Calculated properties

F-terminated amorphous HfO2 (6.7 F nm⁻²), reaction HfCl4 → HfCl3* + Cl*, 1.19 nm² cell, gas at 10 Pa
functional: transition-state theory on HSE06-D3(BJ)//r2SCAN+rVV10
remark: r2SCAN+rVV10 missed its lab check on sticking probabilities; a lower path may exist; an unconfirmed saddle; includes a rearrangement of the surface; one patch of a glass that a learned potential made; the product can fall back, so it assumes a further step that takes 1 s; the saddle may be that of another motion; the slab has a lower form; with estimated vibrations
log₁₀ of the net reaction rate per surface site (s⁻¹) at 150 °C, side reactions ignored: -0.1
log₁₀ of the net reaction rate per surface site (s⁻¹) at 250 °C, side reactions ignored: -0.1
log₁₀ of the net reaction rate per surface site (s⁻¹) at 350 °C, side reactions ignored: -0.1
log₁₀ of the net reaction rate per surface site (s⁻¹) at 450 °C, side reactions ignored: -0.3